Benchmark for Fe2Mo3O12 (P21/c)

### Formation energy
| source | value | notes |
|---|---|---|
| r2SCAN+U | -1.855 eV/atom | calculated |
| lab | -2937 kJ/mol, or -1.791 eV/atom | formation enthalpy |
| lab | -702 kcal/mol, or -1.79 eV/atom | formation enthalpy, 298 K |